Calculated properties

first intermediate in the aqueous oxidation of the Si-Sb bond of SiH2(OH)-SbH2 (a cluster model of antimony-doped silicon) by H2O2 with F⁻, 3 further explicit waters, etchant at 1 mol/L, its parts already together, multistep oxidation; at this point: adduct by ωB97M-V/SMD//B3LYP-D4 -> Si-Sb Wiberg bond order (bond to the leaving group) 0.70, intrinsic atomic orbital charge on the central Si 1.06 e, intrinsic atomic orbital charge on the leaving Sb -0.15 e
near-interface V_Si in a SiO2/Si0.75Ge0.25(110) stack (Si0.75Ge0.25 strained to Si), 8.7-Å depth into Si0.75Ge0.25 relative to interface 1, bonded to 4 Si atoms by r²SCAN (remark: one site in one model; shallow levels aren't counted; a nearby site is lower; a lower state of another sort isn't counted) -> stable charge with the Fermi level at the VBM of Si0.75Ge0.25 0.00 e, stable charge with the Fermi level at the CBM of Si0.75Ge0.25 -2 e
InGaZnO4 in P2/m, Mg on Zn's site next to N on O's site, with its cations ordered, on the O site with 2 Ga + 2 Zn neighbours at a mean 2.03 Å, net spin 1 μB at charge 0 and 0 μB at charge -1 by DD-r²SCAN + one-dimensional multiphonon theory with HSE06 coupling (remark: the pair isn't bound at some charges; such values missed their lab check badly, and real capture can be far faster) -> direct multiphonon capture cross-section at 300 K (electron capture at charge 0) 3.2e-15 cm²
gaseous GeCl3(OH), name: trichloro(hydroxy)germane by binary-encounter-Bethe (BEB) theory on G0W0 levels//ωB97X-D3(BJ) (remark: not checked against measurements) -> total electron-impact ionization cross section at 15 eV 1.40 Å², total electron-impact ionization cross section at 20 eV 4.81 Å², total electron-impact ionization cross section at 30 eV 9.59 Å², total electron-impact ionization cross section at 50 eV 13.6 Å², total electron-impact ionization cross section at 70 eV 14.4 Å², total electron-impact ionization cross section at 100 eV 13.9 Å²
O-site N near the a-Al2O3/a-In3GaZn2O8 interface, mixed Al/Ga/In coordination (1/1/1), 0.1 Å inside a-In3GaZn2O8 from interface 1 by HSE (remark: one site in one model; includes a wider rearrangement of the stack; not converged with the cell's size; an unsure charge correction; its depth differs with its charge; this method missed its lab check) -> transition level above valence band of amorphous In3GaZn2O8 (+5/+4) 1.16 eV, transition level below conduction band of amorphous In3GaZn2O8 (+5/+4) 1.10 eV, transition level above valence band of amorphous Al2O3 (+5/+4) 0.99 eV, transition level below conduction band of amorphous Al2O3 (+5/+4) 4.45 eV
CF2O(a) → CF2(a) + O(a) on the Rh(100) facet by r²SCAN+rVV10//rev-vdW-DF2 (remark: the same calculation in rev-vdW-DF2 missed its lab check) -> activation barrier from the adsorbed reactant 1.01 eV, energy of the transition state relative to the gas-phase reactant -0.10 eV
Ti in P63/mmc, free-standing 0.87 nm diameter [2-1-10] nanowire, 10 atoms per repeat by RPBE on rescaled r²SCAN geometries (remark: this method missed its lab check on elements' work functions) -> work function 3.52 eV
short-circuited HfN(111)/Hf0.5Zr0.5O2(001)/HfN(111) capacitor with a polar Pca2_1 film and Hf-terminated electrodes, NaCl-type HfN strained onto a cation-ordered film of 8 cation planes, sharp-interface monodomain model, polarization relative to the cubic CaF₂-type structure by r²SCAN+rVV10 (remark: not checked against measurements; the electrode is strained by up to 5.3%; the film became distorted at an interface) -> out-of-plane electric field in the film (negative if it opposes the polarization) -3.0 MV/cm
Ga at the Σ5 (310)[001] symmetric tilt grain boundary in bcc Mo, one solute atom per 0.78 nm² by GGA-PBEsol (remark: only its sign in r2SCAN was checked against measurements) -> Rice-Wang change in the work of separation per solute atom (negative if embrittling) (solute at its most stable site on either fracture surface) -1.44 eV
bare tetragonal SrTiO3(001), TiO2-ended, recoil ejection of O from the surface, kick along the outward normal to the O atom, which has 2 O-Sr and 2 O-Ti bonds to the surface and is outermost, 1.21 nm² cell at 0 K, one trajectory after a recoil of 10.23 eV by r²SCAN molecular dynamics -> kinetic energy of the O along the normal (at 4.9 fs) 9.62 eV, kinetic energy of the O along the normal (at 10.1 fs) 7.79 eV, kinetic energy of the O along the normal (at 15.01 fs) 5.75 eV, kinetic energy of the O along the normal (at 22.09 fs) 3.79 eV, kinetic energy of the O along the normal (at 30.63 fs) 2.53 eV, kinetic energy of the O along the normal (at 41.09 fs) 1.56 eV
C in Fd-3m, substitutional antimony impurity, electrically neutral, paramagnetic with 1 unpaired e⁻ by HSE06 (partly with r²SCAN force constants) + T-matrix (remark: not checked against measurements; leaves out scattering by the defect's spin or reorientation; rough, as its electronic state depends on the k-points; the force constants are rough) -> lowest resonant phonon-scattering frequency (sharp or broad, from the scattering phase shifts) 5.5 THz
4H-SiC, complex of the carbon vacancy and silicon on the carbon site, at the h site of C and the k site of C, spin moment 0 μB in charge state 0 and 1 μB in charge state -1 by DD-r²SCAN (remark: such values missed their lab check) -> emission width at 0 K (hole capture at charge -1) 0.40 eV